Calculated properties

crystal & space group & functional & remark & total magnetic moment per atom [μB per atom] \\
\hline
monoclinic K$_{15}$In$_{7}$Ir$_{8}$O$_{30}$ & Cm & r2SCAN & - & 0.00 \\
cubic Ba$_{4}$HfBi$_{4}$ & P$\bar{4}$3n & r2SCAN+rVV10 & - & 0.00 \\
orthorhombic Bi$_{2}$ThHfO$_{7}$ & Cmcm & PBEsol & - & 0.00 \\
hexagonal WMoO$_{6}$ & P$\bar{6}$ & r2SCAN & - & 0.00 \\
triclinic CuMo$_{2}$O$_{7}$ & P$\bar{1}$ & r2SCAN+U & the magnetic order is undecided & 0.00 \\
tetragonal SrSnN$_{2}$ & P4/nmm & r2SCAN & - & 0.00 \\
monoclinic Sc$_{6}$GeS$_{3}$ & P2$_{1}$/m & r2SCAN+rVV10 & - & 0.00 \\
trigonal La$_{7}$RhTi$_{7}$NbSb$_{8}$O$_{48}$ & P3 & r2SCAN & the magnetic order is undecided & 0.04 \\
orthorhombic InSnNb$_{2}$S$_{4}$ & Pmm2 & r2SCAN+rVV10 & - & 0.00 \\
Nb9As4S8 & P-62m & B3LYP & - & 0.00 \\
rhombohedral LiAl$_{5}$Sb$_{5}$I & R3m & r2SCAN+rVV10 & - & 0.00 \\
monoclinic PtZn$_{3}$ & Cm & r2SCAN & - & 0.00 \\
rhombohedral NaAg$_{3}$Ge$_{4}$Si$_{3}$S$_{12}$ & R3c & r2SCAN+rVV10 & - & 0.00 \\
monoclinic Ca$_{5}$MgCd$_{4}$O$_{10}$ & C2/m & r2SCAN+rVV10 & - & 0.00 \\
monoclinic BaFe$_{7}$Sc$_{15}$InS$_{32}$ & Cm & r2SCAN & - & 0.07 \\
cubic As$_{4}$S$_{3}$ & P2$_{1}$3 & r2SCAN+rVV10 & - & 0.00 \\